formula & symmetry & system & theory & remark & result \\
\hline
3C-silicon carbide & - & sulfur–vacancy pair moving on the silicon sublattice, q=+1, unpaired electrons: 1 & RPA+ on HSE06's orbitals & The program warned of gap_may_close and lost_moment; this method missed its lab check & migration barrier (in all three dimensions) 6.20 eV \\
Al2O3 & C2/m & Mg migration by the vacancy mechanism, θ-phase, on Al's site, paired with a vacancy of Al, charge -4 & HSE06 & - & migration barrier (along [0 1 0]) 2.59 eV; top of the highest hop in which the guest moves 2.42 eV \\